Calculated properties

Formula & Space group & Theory & Result \\
\hline
FeBe2B2 & Pnnm & r²SCAN & ρ_calc 3.89 g/cc; ΔE vs. competing phases 309 meV per atom; atomisation energy per atom 4.81 eV per atom; DOS at EF 0.25 per eV per atom \\
La2VAl3 & R-3m & r²SCAN & ρ_calc 5.03 g/cc; atomisation energy per atom 4.30 eV per atom; DOS at EF 0.449 per eV per atom \\
MgGaAt5 & C2/m & r2SCAN+rVV10 & ρ_calc 7.06 g/cc; ΔE vs. competing phases 83 meV per atom \\
TiCF7 & P2 & r2SCAN+U+rVV10 & ρ_calc 2.69 g/cc; ΔE vs. competing phases 30 meV per atom \\